crystal; symmetry; case; method; remark; energy of formation [eV]
PtTi3C2; P6_3/mmc; neutral native C interstitial (C_i), 48-atom supercell, elemental reference states; TM; doubtful: it includes the strain energy of another functional's geometry; 0.5